Calculated properties

Formula & System & Theory & Remark & Si 2p binding energy shift with respect to the average in the interior of defect-free silicon [eV] & Si 2p ΔBE (initial-state part, ref. mean BE inside the Si without the defect) [eV] & Core-hole relaxation contribution to the Si 2p photoelectron binding-energy shift, with zero at the mean line inside the defect-free silicon [eV] \\
\hline
structural model 2 of SiO$_2$ on (001)-oriented Si & Si atom (bonded to 2 O at 1.61 to 1.63 Å and 2 Si at 2.40 to 2.45 Å; 1.7 Å from the defect's centre; 1.3 Å into the Si from the interface) at a regular Si-Si bond with added S (charge 0; 1.6 Å into the Si from the interface) in a stack & PBEsol ΔSCF on HSE06 geometries & atoms' shifts narrowly missed their lab check; one small model of the interface; the passivant doesn't stay bonded at the defect; the named bond stays whole, and another breaks; the frozen core made Si's shifts 12% too large in test molecules & 1.52 & 0.89 & 0.63 \\